a-InGaZnO₄ (low density, 4.75 g/cc), O atom (neighbours Ga at 1.84 Å (which has 4 O), In at 2.08 Å (5 O), In at 2.13 Å (5 O)), defect-free, quenched sample 4, 1 eV broadening, energy scale calibrated to ZnO's measured peak
functional: r2SCAN with a full core hole
remark: such values missed their lab check; a learned potential made the glass
O K-edge absorption onset at a cross section of 0.25 Mb: 531.35 eV
intensity-weighted mean energy of the O K-edge absorption (528–548 eV): 538.61 eV
O K-edge XAS peak position (1st of 3 peaks): 534.1 eV
energy position of oxygen K-edge XANES peak 2 of 3: 537.3 eV
energy position of peak 3 of 3 in the O K-edge absorption spectrum: 546.0 eV